Task: estimate the DFT-HSE06 result for the (001) facet of PbF$_{3}$ (Fm-3m) (13.5 Å slab).
Answer: γ$_{surf}$ 0.2 J m-2